Within r2SCAN+DMFT at 600 K with a fixed double counting, CuMn5Te8 (F-43m) (double counting: fixed, kelvin: 600) is found to have a magnetic ions' share of the states at the poorer edge of the gap by DMFT, taken as 0 if there is no gap or a wide band sets it of 0.00 %.
Within r2SCAN meta-GGA, YCrN2 (Pnma) is found to have a computed band gap of 0.00 eV.
Li2O (Fm-3m) was studied in diffusion Monte Carlo on cohesion (with LDA's fixed nodes, against r2SCAN), where its correction by diffusion Monte Carlo to the cohesive energy equals 0.04 eV per atom.
Within r2SCAN+U, KLiFe2Si4O12 (C2) is found to have a largest atomic moment of 4.01 μB, a magnetisation of 0.00 T and a lead of parallel spins over the best other order of -11 meV per magnetic atom.